Calculated properties

O* on Ir(111) with 11.6 pre-adsorbed F* per nm², 1.03 nm² cell by rev-vdW-DF2 → shortest bond from adsorbate O to surface Ir 2.05 Å